Simulation summary

unimolecular decomposition of YFCl₂(g) to YCl₂(g) and F(g); CCSD(T)//ωB97X-D3(BJ) (remark: not checked against measurements); bond strength (BDE, 0 K) 6.83 eV
the gas-phase dissociation HN3 → N2 + NH, parent molecule: hydrazoic acid; CCSD(T)//ωB97X-D3(BJ) (remark: not checked against measurements); bond strength (BDE, 0 K) 0.54 eV
gas-phase dissociation BH(OMe)2 → BH(OMe) + OCH3; r²SCAN-D4//ωB97X-D3(BJ) (remark: not checked against measurements); bond strength (BDE, 0 K) 5.47 eV
unimolecular decomposition of AgCl(NH₃)(g) to Ag(NH₃)(g) and Cl(g); PBE0-D3(BJ)//ωB97X-D3(BJ) (remark: not checked against measurements); bond strength (BDE, 0 K) 4.12 eV
unimolecular decomposition of InH₂(NH₂)(g) to InH(NH₂)(g) and H(g); r²SCAN-D4//ωB97X-D3(BJ) (remark: not checked against measurements); bond strength (BDE, 0 K) 2.94 eV
unimolecular decomposition of AlCl₂Br(g) to AlCl₂(g) and Br(g); ωB97M-V//ωB97X-D3(BJ) (remark: not checked against measurements); bond strength (BDE, 0 K) 4.23 eV
unimolecular decomposition of SiBr₄(g) to SiBr₃(g) and Br(g); PBE0-D3(BJ)//ωB97X-D3(BJ) (remark: not checked against measurements); bond strength (BDE, 0 K) 3.68 eV
gas-phase dissociation Al(C5Me5)Me2 → AlMe2 + C5Me5; PBE0-D3(BJ)//ωB97X-D3(BJ) (remark: not checked against measurements); bond strength (BDE, 0 K) 3.14 eV
the gas-phase dissociation AlH(NMe3) → Al(NMe3) + H; PBE0-D3(BJ)//ωB97X-D3(BJ) (remark: not checked against measurements); bond strength (BDE, 0 K) 2.92 eV
gas-phase dissociation MoO2(NMe2)2 → MoO(NMe2)2 + O; PBE0-D3(BJ)//ωB97X-D3(BJ) (remark: not checked against measurements); bond strength (BDE, 0 K) 6.66 eV
gas-phase dissociation InMe(tBu) → In(tBu) + CH3; r²SCAN-D4//ωB97X-D3(BJ) (remark: not checked against measurements); bond strength (BDE, 0 K) 1.18 eV
unimolecular decomposition of ZrCl₂I(g) to ZrCl₂(g) and I(g); B2GP-PLYP-D3(BJ)//ωB97X-D3(BJ) (remark: not checked against measurements); bond strength (BDE, 0 K) 3.90 eV
gas-phase dissociation Mo(NtBu)2H2 → Mo(NtBu)2H + H; B2GP-PLYP-D3(BJ)//ωB97X-D3(BJ) (remark: not checked against measurements); bond strength (BDE, 0 K) 3.13 eV
gas-phase dissociation BF3(SMe2) → BF3 + Me2S; ωB97M-V//ωB97X-D3(BJ) (remark: not checked against measurements); bond strength (BDE, 0 K) 0.42 eV
gas-phase dissociation Cu(nacnac)(PH3) → Cu(PH3) + nacnac, nacnac: N,N'-dimethyl-2,4-pentanediiminato; B2GP-PLYP-D3(BJ)//ωB97X-D3(BJ) (remark: not checked against measurements; spin-contaminated); bond strength (BDE, 0 K) 4.57 eV
unimolecular decomposition of POF₂(g) to POF(g) and F(g); ωB97M-V//ωB97X-D3(BJ) (remark: not checked against measurements); bond strength (BDE, 0 K) 3.09 eV
gas-phase dissociation CuCp(PH3) → CuCp + PH3; ωB97M-V//ωB97X-D3(BJ) (remark: not checked against measurements); bond strength (BDE, 0 K) 1.65 eV
gas-phase dissociation AsH2(NHtBu) → AsH(NHtBu) + H; PBE0-D3(BJ)//ωB97X-D3(BJ) (remark: not checked against measurements); bond strength (BDE, 0 K) 2.73 eV
the gas-phase dissociation MoMe → Mo + CH3; r²SCAN-D4//ωB97X-D3(BJ) (remark: not checked against measurements); bond strength (BDE, 0 K) 1.94 eV
gas-phase dissociation Zn(iPr) → Zn + iPr; ωB97M-V//ωB97X-D3(BJ) (remark: not checked against measurements); bond strength (BDE, 0 K) 0.26 eV
gas-phase dissociation As(iPr)Cl2 → AsCl2 + iPr; r²SCAN-D4//ωB97X-D3(BJ) (remark: not checked against measurements); bond strength (BDE, 0 K) 2.24 eV
unimolecular decomposition of ReO₂H(g) to ReO₂(g) and H(g); B2GP-PLYP-D3(BJ)//ωB97X-D3(BJ) (remark: not checked against measurements; a ground state's spin is unsure); bond strength (BDE, 0 K) 3.26 eV
gas-phase dissociation Mo(CO)5(CNMe) → Mo(CO)4(CNMe) + CO, CNMe: methyl isocyanide; r²SCAN-D4//ωB97X-D3(BJ) (remark: not checked against measurements); bond strength (BDE, 0 K) 1.74 eV
dissociation of gaseous Sn(O₂CH) into Sn and O₂CH; PBE0-D3(BJ)//ωB97X-D3(BJ) (remark: not checked against measurements; an atom's spin-orbit lowering may be too small); bond strength (BDE, 0 K) 3.98 eV